Task: estimate the r2SCAN+rVV10 result for ZrIn2Br6 in #14.
Answer: first-neighbor distance r(Zr–Br) 2.63 angstrom and first-neighbor distance r(In–Br) 3.25 angstrom

Task: estimate the r2SCAN meta-GGA result for CuPd3Ge2 in #72.
Answer: first-neighbor distance r(Pd–Ge) 2.43 angstrom and first-neighbor distance r(Cu–Ge) 2.53 angstrom

Task: estimate the r2SCAN meta-GGA result for NpCoKS3 in #11.
Answer: first-neighbor distance r(Co–S) 2.34 angstrom, first-neighbor distance r(Np–S) 2.71 angstrom and first-neighbor distance r(K–S) 3.26 angstrom

Q: What does r2SCAN meta-GGA give for Ag3Pd4Mn in #139?
A: The first-neighbor distance r(Mn–Pd) is 2.74 angstrom and the first-neighbor distance r(Pd–Ag) is 2.74 angstrom.